unsupported (001) nanosheet comprising 6 cationic layers of orthorhombic Pca21-ZrO<sub>2</sub>, 1 × (2 Cl in place of one O) on each side of the 27 Å² cell, polar c-axis, sides named by the as-cut polarization direction by r2SCAN+rVV10 (remark: not checked against measurements; the film left that phase as it relaxed, and what it became depends on the search) => excess normal force per unit width per face along the 5.06 Å cell edge (positive in tension) -5.22 N/m, surface excess stress per side of the slab, at right angles to the 5.06 Å cell axis (negative if compressive) -2.04 N/m, absolute excess shear stress per surface along the 5.06 Å lattice vector 1.44 N/m
isolated slab with 8 metal-atom layers built from bulk P42/nmc Hf<sub>0.5</sub>Zr<sub>0.5</sub>O<sub>2</sub> in the (001) orientation, alternating Hf/Zr planes, 2 F substituting for each of 2 O per 26 Å² per side, indexed to a 3.6 × 3.6 × 5.2 Å cell by r2SCAN+rVV10 (remark: not checked against measurements; the film left that phase as it relaxed, and what it became depends on the search) => excess normal force per unit width per face along the 5.06 Å cell edge (positive in tension) 0.98 N/m, surface excess stress per side of the slab, at right angles to the 5.06 Å cell axis (negative if compressive) -5.52 N/m, absolute excess shear stress per surface along the 5.06 Å lattice vector 0.02 N/m